DFT results

Calculations on MnTa5N3 (Cm) with DFT-r2SCAN yield a max. atomic moment of 3.39 Bohr magnetons, a μ_0M_s of 0.00 T, an absolute value of the spin polarization at EF of 0.00 % and an energy by which FM order is favored over the best competing order of -20.8 meV per magnetic atom.
Calculations on Rb2AgFeCl6 (I4/m) (transition: Néel) with HSE06 fit to orders, Monte Carlo yield a T_N from exchange constants fitted to HSE06 energies of spin configurations of 22 K.
Calculations on Ruddlesden-Popper Sr3Mo2O7 with constrained RPA (on r²SCAN's bands without spin) yield an on-site exchange interaction J of the frontier d bands in the constrained random-phase approximation of 0.30 eV, a ratio (cost of electron transfer between two ions)/(orbital broadening by hopping) of 0.77, a U/W for the frontier d manifold in the constrained random-phase approximation of 0.86 and a U_cRPA (frontier d bands) of 3.2 eV.
With DFT-r2SCAN, we obtain for HfB12 (Fm-3m) a crystallographic density Dx of 5.11 g/cm^3, a decomposition energy ΔEd (compound minus competing phases) of 52 meV atom⁻¹, a crystal binding energy relative to isolated atoms of 6.40 eV per atom and a D(EF) of 0.10 per eV per atom.
Calculations on Cd4AsPBr2 (I-42m) with r²SCAN+rVV10 yield a bulk modulus of 40 GPa.
Calculations on Ag1 Fe2 Na1 S4 (Pc, no. 7) with DFT-HSE06 yield a calculated Eg^dir of 2.31 eV.
Calculations on the (0 0 1) Ba2 O1 Te1 surface (P4/nmm, no. 129) with r²SCAN+rVV10 yield an ionization energy of 4.08 eV.
Calculations on Ag1 Au1 H2 O2 (P1, no. 1) with r²SCAN+rVV10 yield a max. atomic moment of 0.16 Bohr magnetons, a μ_0M_s of 0.00 T, an absolute value of the spin polarization at EF of 22 % and an energy by which FM order is favored over the best competing order of 15 meV per magnetic atom.
With DFT-r2SCAN, we obtain for Co1 Mn1 Ti2 (Fm-3m, no. 225) a magnetization M of 0.00 μB per atom.
Calculations on Ga1 In1 S1 (P3m1, no. 156) with r²SCAN+rVV10 yield an E_f of -0.32 eV per atom.
With r²SCAN+rVV10, we obtain for Cu4(SO4)Te (P21/c) (remark: the magnetic order is undecided) a magnetization M of 0.05 μB per atom.
Calculations on Fe1 Ge1 Te1 (C2/m, no. 12) with DFT-r2SCAN yield a V/N of 27.6 Å³/atom.
Calculations on Mg1 Te2 Zn1 (P-4m2, no. 115) with DFT-HSE06 yield a calculated Eg^dir of 2.47 eV, a crystallographic density Dx of 4.57 g/cm^3 and a decomposition energy ΔEd (compound minus competing phases) of 16 meV atom⁻¹.
With DFT-r2SCAN, we obtain for Au4 Cu3 Ni1 (P4/mmm, no. 123) a modulus of elasticity in shear of 35 GPa and a tensile modulus of 97 GPa.
Calculations on Cu1 Fe1 O8 Rh4 (F-43m, no. 216) with r²SCAN+U yield a V/N of 11.1 Å³/atom.
With r²SCAN+rVV10, we obtain for Ge1 Mn3 Te1 (P4/nmm, no. 129) a V/N of 21.8 Å³/atom.
Calculations on B2 Mg3 N4 (P21/m, no. 11) with DFT-r2SCAN yield a crystallographic density Dx of 2.24 g/cm^3, a decomposition energy ΔEd (compound minus competing phases) of 60 meV atom⁻¹ and a crystal binding energy relative to isolated atoms of 5.14 eV per atom.
With r²SCAN+rVV10, we obtain for Mo1 O7 Rh1 Ta1 (Cc, no. 9) an E_f of -2.17 eV per atom.
With DFT-r2SCAN, we obtain for the (1 0 0) Ga1 Ti2 V1 surface (P4/mmm, no. 123) an E_surf of 1.98 J/m^2.
With DFT-r2SCAN, we obtain for F1 K3 O8 Ta2 Tc1 (Cmcm, no. 63) a magnetization M of 0.00 μB per atom.
With DFT-r2SCAN, we obtain for Os8 Ta1 Ti1 (Pm, no. 6) a V/N of 14.6 Å³/atom.
With r²SCAN+U, we obtain for Fe3MoO6 (P-1) a modulus of elasticity in shear of 83 GPa and a tensile modulus of 220 GPa.
With r²SCAN+U+rVV10, we obtain for CrSnF7 (Imma) a crystallographic density Dx of 3.89 g/cm^3 and a decomposition energy ΔEd (compound minus competing phases) of 34 meV atom⁻¹.
Calculations on In2 O1 (P-3m1, no. 164) with DFT-r2SCAN yield a V/N of 20.6 Å³/atom.
Calculations on In4 N5 Y1 (R-3m, no. 166) with DFT-r2SCAN yield a crystallographic density Dx of 7.89 g/cm^3, a decomposition energy ΔEd (compound minus competing phases) of 141 meV atom⁻¹ and a crystal binding energy relative to isolated atoms of 4.10 eV per atom.
With r²SCAN+rVV10, we obtain for Zn2OTe (P1) (remark: the magnetic order is undecided) a magnetization M of 0.03 μB per atom.
With DFT-HSE06, we obtain for Ba1 F11 Mn3 Ru1 (P63, no. 173) a calculated Eg^dir of 2.68 eV.
With r²SCAN+rVV10, we obtain for Cl5 Ge1 Ta1 Y3 (P21/m, no. 11) a crystallographic density Dx of 4.87 g/cm^3, a decomposition energy ΔEd (compound minus competing phases) of 352 meV atom⁻¹, a crystal binding energy relative to isolated atoms of 4.91 eV per atom and a D(EF) of 0.22 per eV per atom.
Calculations on Ir1 O6 V2 (P-31m, no. 162) with r²SCAN+U yield a V/N of 9.8 Å³/atom.
With r²SCAN+rVV10, we obtain for Fe3 Ni3 Sb4 (P-1, no. 2) an E_f of 0.00 eV per atom.
Calculations on Cu2 Li1 O2 (Pnma, no. 62) with r²SCAN+U yield a stabilisation energy of spiral magnetic order with respect to the lowest-energy collinear order of 0.9 meV per magnetic atom, a spin-spiral rotation angle per unit length of 363 ° per nm, a modulation period of the spiral spin structure of 10 Å and an angular deviation δθ from collinearity for the nearest twisted spin pair in the magnetic spiral of 50 deg.
With DFT-r2SCAN, we obtain for the (0 1 0) Ba1 Cs2 O8 Te2 surface (Cm, no. 8) an E_surf of 0.36 J/m^2.